Computed values

## L12 ScPt<sub>3</sub>
r²SCAN results
density of states within about 0.2 eV of the Fermi energy: 0.661 states/eV per atom

## zinc-blende gallium antimonide (F-43m, #216), 4 GPa
PET-OMAD-S (machine-learned potential) results
average volume per atom: 26.6 Å^3/atom

## ordered Sc<sub>0.5</sub>In<sub>0.5</sub>N (P-4m2, #115), (001) plane strained biaxially by +0.5%
GGA-PBEsol results
C<sub>13</sub>: 121.8 GPa
C<sub>33</sub>: 158.8 GPa
C<sub>44</sub>: 61.66 GPa
strain energy per atom: 0.245 meV atom⁻¹
mean in-plane stress σ<sub>∥</sub> (positive = tensile): 0.619 GPa
Poisson's ratio ν<sub>H</sub> in the Hill approximation: 0.356

## AlBAs2 (P-4m2), +2% biaxial strain in the (001) plane
HSE06@PBE results
calculated minimum vertical band gap: 1.359 eV